Calculated properties

Task: estimate the HSE06 on r2SCAN geometries result for an O atom (of a hydroxyl; neighbours Zn at 2.01 Å (which has 5 O), In at 2.16 Å (6 O); H at 0.971 Å; 0.97 Å from the defect) at interstitial H (charge -1; as a hydroxyl; nearest metals Zn at 2.2 Å, In at 2.5 Å, Zn at 2.5 Å, Zn at 2.6 Å and Zn at 2.7 Å) in amorphous indium zinc oxide with an atomic In:Zn ratio of 1:2 (remark: such values missed their lab check; a learned potential made the glass; it may ionize in a larger cell; metals trap two of the electrons, and in HSE06 such forms are almost never as stable as charge +1; includes a lasting rearrangement of the glass).
Answer: ¹⁷O quadrupole coupling constant (C_Q) -6.12 MHz and EFG asymmetry parameter η 0.57

Q: What does HSE06 on r2SCAN geometries give for a Ga atom (bonded to 5 O; 3.75 Å from the defect) at an O vacancy (charge 0; the missing O was bonded to 2 Ga and 1 Zn; nearest metals Zn at 1.3 Å, Ga at 1.5 Å, Ga at 2.9 Å, Ga at 3.2 Å and Ga at 3.3 Å) in amorphous In-Ga-Zn oxide (In:Ga:Zn = 1:4:1) (remark: such values missed their lab check; a learned potential made the glass)?
A: The ⁷¹Ga QCC (C_Q) is 11.5 MHz.

Task: estimate the r2SCAN+rVV10 result for rock salt GaN with Mg on 8.33% of the cation sites and Sn on 8.33% of the cation sites (stress-free, one quasi-random Ga40Mg4Sn4N48 cell).
Answer: effective CN of N 5.9 and mean bond length at N sites 2.123 Å

Q: What does r2SCAN molecular dynamics give for the recoil ejection of AlF from the surface of reconstructed OH-terminated amorphous Al2O3 surface after OH-to-F exchange at 3.6 nm⁻² (Al at z_top − 2.39 Å (z_top = highest atom), AlF kicked as one unit along the outward normal with its shared ligands, bonded to the surface via 4 Al-O and 1 F-Al, A = 1.11 nm², T = 0 K, 28.56 eV recoil, single trajectory) (remark: a learned potential made the glass)?
A: The mag. moment on the AlF (atomic spheres, 4.98 fs) is 0.00 μ_B, the mag. moment on the AlF (atomic spheres, 10.23 fs) is 0.00 μ_B, the mag. moment on the AlF (atomic spheres, 14.8 fs) is 0.00 μ_B, the mag. moment on the AlF (atomic spheres, 20.57 fs) is 0.00 μ_B, the mag. moment on the AlF (atomic spheres, 27.42 fs) is 0.00 μ_B and the mag. moment on the AlF (atomic spheres, 34.05 fs) is 0.00 μ_B.

Q: What does HSE06 give for a Zn atom (bonded to 4 O at 1.97 to 2.18 Å; 4.5 Å from the defect's centre; 0.9 Å into the amorphous InGaZnO4 from the interface) at an O vacancy with 2 N in place of 2 O beside it (charge +6; 4.0 Å into the amorphous InGaZnO4 from the interface) in a stack of model 2 of an amorphous SiO2 film on amorphous InGaZnO4 (remark: one small model of the interface; includes a wider rearrangement of the stack; an unsure alignment; atoms move off their sites; the defect has rebonded away from its first site)?
A: The ground-state Zn partial charge from intrinsic atomic orbitals is 1.55 e.

Q: What does HSE06 ΔSCF on r2SCAN+rVV10 geometries give for a C atom (in a molecule with no bond to the surface; bonded to N and 3 C) of intact adsorbed Ta(NtBu)(NEt2)3 on β-Si3N4 (0001) facet functionalized with NH2 at 6.0/nm² and NH at 6.0/nm² (coverage 0.67 × 10¹⁴ cm⁻²) (remark: its lab check passed, but had no case like this)?
A: The BE(C 1s) relative to E_vac of the surface prior to adsorption (single-line experimental calibration) is 290.15 eV.

Task: estimate the HSE06 result for the As_2O≡Ga• defect near the interface of Al2O3 on cation-ended In0.5Ga0.5As(001) (0.5 Å into the In0.5Ga0.5As from interface 2, the lower cation-terminated (001) face of In0.5Ga0.5As against Al2O3, total charge 0, reaction: Ga-F + H2O → Ga-OH + HF) (remark: one path at one site in one model; an end point may not be fully relaxed; the path dips below its end; not checked against measurements).
Answer: product-state energy referenced to the isolated neutral passivated defect and gaseous H2O 0.24 eV

Task: estimate the HSE06 result for near-interfacial V_O in an amorphous La2O3/HfO2 bilayer, both layers amorphous (d = 2.3 Å from interface 1 into a-La2O3, local coordination 4 × La) (remark: one site in one model).
Answer: net spin magnetic moment in charge state -1 1 μ_B, minimum lanthanum–lanthanum separation across the vacancy in the -1 charge state 3.61 Å and maximum Hirshfeld spin moment on a single atom (La), charge state -1 0.18 μ_B

Task: estimate the harmonic transition-state theory on RPBE//rev-vdW-DF2 result for the elementary step C2H4* → CH2CH* + H* on the Al/Cu-terminated η2-CuAl(001) surface, with cell axes ordered b < c < a.
Answer: log10 of the forward rate constant in s⁻¹ at 200 °C -0.5, log10 of the forward rate constant in s⁻¹ at 300 °C 1.9, log10 of the forward rate constant in s⁻¹ at 400 °C 3.6, log10(k_rev/s⁻¹) at 300 °C, per site at unit coverages 8.9 and log10 of the reactive uptake coefficient per gas-surface collision at T = 300 °C -8.1

Q: What does r2SCAN give for the Co_Cu–S_Cu defect pair in Cu (Fm-3m) (supercell, N_sites = 108)?
A: The d(Co–S) in the lowest-energy structure found is 2.36 Å.

Q: What does HSE06 give for zinc replacing aluminum paired with gallium replacing aluminum (ZnAl–GaAl) in AlN (charge +1, spin 1, about Cs symmetry, nucleus: Ga with 4 N at 1.92 to 1.98 Å, part of the defect, 4.93 Å from the atom with the most spin) (remark: the isotropic part lacks core polarization)?
A: The principal value of A(⁶⁹Ga) closest to zero is -39.8 MHz, the intermediate-magnitude principal value of the ⁶⁹Ga hyperfine tensor is -43.3 MHz and the largest-magnitude principal value of the ⁶⁹Ga hyperfine tensor is -44.2 MHz.

Task: estimate the r2SCAN+rVV10 result for a shorted capacitor of wurtzite ZnO (0001) between MoSi2(110) electrodes (8 cation planes thick, tetragonal MoSi2 strained to fit the film, abrupt single-domain model) (remark: not checked against measurements; the electrode is strained by up to 5.6%; carriers spilled into the film in r2SCAN+rVV10, so barriers and fields reflect a pinned band edge, not the interface).
Answer: normal component of the zero-field polarization for the geometry of the film's central layers, measured from the centrosymmetric layered hexagonal structure 87.8 μC/cm² and D (mid-film) 90.0 μC/cm²

Task: estimate the optB88-vdW//rev-vdW-DF2 result for the reaction RhF6* → RhF5* + F* on Rh(111) precovered with 9.9 Si per nm² (1.01 nm² cell) (remark: the same calculation in rev-vdW-DF2 missed its lab check on clean surfaces' barriers; further bonds break past the saddle).
Answer: transition-state level on the energy profile, with the gas-phase reactant as zero -7.52 eV and change in transition-state energy from the clean surface, with both energies relative to the gas -3.51 eV

Task: estimate the DD-PBE0 on HSE06 geometries result for interstitial hydrogen paired with scandium replacing zirconium (H_i–Sc_Zr) in monoclinic ZrO2 (charge +1, spin 1/2, about C1 symmetry, nucleus: Sc with 7 O at 2.11 to 2.27 Å and 1 H at 2.28 Å, part of the defect, 2.27 Å from the atom with the most spin) (remark: a lower, rearranged state exists).
Answer: ∫(ρ↑ − ρ↓) dV over the atom's Voronoi cell -0.010 electrons

Task: estimate the r2SCAN-D4/SMD//B3LYP-D4 result for the H3PO4-assisted hydrolysis of the Si–N bond of SiF2-NH in the SiF2NH(SiH2NH)2 ring (a silicon nitride cluster model) in aqueous solution (associative pathway, 3 additional explicit waters, etchant concentration 1 mol/L) (remark: this method missed its lab check; the vibrations don't confirm a saddle).
Answer: Gibbs free energy of the first transition state (Si-O bond formation) relative to the separated reactants at 25 °C 43.5 kJ mol⁻¹

Task: estimate the HSE06-D3(BJ)//r2SCAN+rVV10 result for the etch reaction LaF3(s) + 2 CH3CN(g) → LaF3(CH3CN)2(g) of LaF3(s) (P-3c1) (remark: only r2SCAN+rVV10 has a lab check's verdict).
Answer: overall reaction energy per atom removed 2.87 eV

Task: estimate the r2SCAN+rVV10 on rescaled r2SCAN geometries result for interstitial argon (Ar_i) in IrAl (Pm-3m) (most favorable site, Ar coordination: 4 Al + 2 Ir, reference state: Ar(g)) (remark: not checked against measurements; the real crystal is probably full of vacancies, unlike this ideal one; the small cell strains the interstitial, raising its energy).
Answer: solution energy without ZPE correction 14.98 eV and heat of solution with the ZPE correction calculated in r2SCAN 15.04 eV

Q: What does ωB97M-V//ωB97X-D3(BJ) give for the gas-phase ligand exchange GaH(C2H5)2 + BH3 → GaH2(C2H5) + BH2CH2CH3 (remark: not checked against measurements)?
A: The ΔHr(T = 298 K) is -30.9 kJ mol⁻¹, the Gibbs free energy of reaction at 100 °C and 1 bar is -42.9 kJ mol⁻¹, the Gibbs free energy of reaction at 200 °C and 1 bar is -46.7 kJ mol⁻¹, the Gibbs free energy of reaction at 300 °C and 1 bar is -50.6 kJ mol⁻¹ and the Gibbs free energy of reaction at 400 °C and 1 bar is -54.6 kJ mol⁻¹.

Task: estimate the optB88-vdW//rev-vdW-DF2 result for SiHCl3 adsorbed on a silicon-terminated Mo3Si(110) slab precovered with 14.8 fluorine atoms per nm² (lateral cell area: 1.35 nm²) (remark: the same calculation in rev-vdW-DF2 missed its lab check on clean surfaces; the surface itself rearranges; the layer rearranges into a lower form than its reference; may include a further rebuilding of the surface).
Answer: energy of adsorption (negative = exothermic) -0.46 eV

Q: What does HSE06 on r2SCAN geometries give for BAs (space group F-43m) doped with 5.7×10²⁰ cm⁻³ Si occupying 1.56% of the B sublattice (without spin-orbit coupling, periodic arrangement of neutral dopant atoms, undoped bulk r2SCAN cell dimensions) (remark: this method missed its lab check)?
A: The Fermi energy EF above the valence-band maximum (VBM) is 1.959 eV, the electron optical effective mass is 0.328 m₀ and the bare free-carrier plasmon energy is 1.55 eV.

Task: estimate the ωB97M-V//r2SCAN+rVV10 result for the reaction GaCl(g) → GaCl* (adsorption of a growth species) on AlSb(110) clean surface (lateral cell area of 1.61 nm²) (remark: not checked against measurements).
Answer: adsorption energy Ead (more negative means stronger binding) -1.46 eV

Task: estimate the r2SCAN+rVV10 result for Mg/Hf co-substituted AlN in the layered hexagonal phase, kept flat, with cation-site fractions of 8.33% and 8.33%, respectively (0% biaxial strain relative to the wurtzite phase's (0001) plane, one Al40Mg4Hf4N48 SQS cell).
Answer: effective CN of N 3.6 and mean bond length at N sites 1.856 Å

Q: What does LDA give for a bilayer of GaSe-type Ga2SSe (S-Ga-Ga-Se from the bottom) on ZrS2 in AbC BccB stacking (sites labeled bottom to top, uppercase for anions and lowercase for cations, strained to the same lattice parameter) (remark: not checked against measurements)?
A: The VBM relative to the vacuum level above is -5.970 eV and the EC − E_vac,top is -5.296 eV.

Q: What does r2SCAN give for the polar Pca2₁ phase of HfO2 with 6.25 cat.% La and 3.12 cat.% W (unstressed, one Hf29La2WO64 special quasi-random structure, single-domain, long axis labelled 1, positive 3 along the polarization relative to the fluorite parent phase) (remark: not checked against measurements)?
A: The second-order elastic constant C44 is 90 GPa, the second-order elastic constant C55 is 78 GPa and the second-order elastic constant C66 is 118 GPa.